First-principles data

Within GGA-PBEsol, Al<sub>2</sub>AuPt (P2<sub>1</sub>/c, no. 14) (remark: doubtful: it relaxed to a cell whose proportions differ from the given one's by over 8%) is found to have a formation energy of -0.70 eV per atom.
MoW<sub>2</sub>TaP<sub>4</sub> (P-6m2, no. 187) was studied in SOGGA, where its D(E) averaged from about 0.2 eV below to about 0.2 eV above E<sub>F</sub> equals 0.414 states/eV per atom.
perovskite URbO<sub>3</sub> was studied in TASK, where its theoretical largest eigenvalue gap in the neighborhood of the Fermi level equals 1.912 eV and its theoretical HOMO-LUMO gap equals 1.119 eV.
Within GGA-PBEsol, AuSb (R-3m, no. 166) is found to have a D(E) averaged from about 0.2 eV below to about 0.2 eV above E<sub>F</sub> of 0.462 states/eV per atom and a Fermi velocity averaged over the Fermi surface of 9.548 10⁵ m/s.
Within r²SCAN, bismuth incorporated on the titanium sublattice in ZnTi<sub>2</sub>N MAX phase (6.25% Bi) is found to have a cell length a of 3.012 Å, a unit-cell parameter c of 13.72 Å, a mean dopant–neighbour distance over the 3 closest atoms of 2.619 Å and an atomic volume change ΔΩ/Ω<sub>0</sub> of 3.596 %.
TaNa<sub>2</sub>RbSe<sub>4</sub> (I-42m, no. 121) was studied in PET-MAD-S 1.6 (machine-learned potential) (remark: without LO-TO splitting), where its maximum zone-center phonon frequency (no LO-TO splitting) equals 274 cm-1.
Within vdW-DF-cx, the neutral hydrogen interstitial in NiRu<sub>2</sub>Sc<sub>3</sub> (P4/mmm, no. 123) (24-atom cell) is found to have a D(E) averaged from about 0.4 eV below to about 0.4 eV above E<sub>F</sub> of 0.475 states/eV per atom.
Zn<sub>4</sub>NiMg<sub>5</sub> (P4/mmm, no. 123) was studied in PET-OMat-S (machine-learned potential), where its C<sub>44</sub> equals 41.87 GPa and its ν (Hill average) equals 0.333.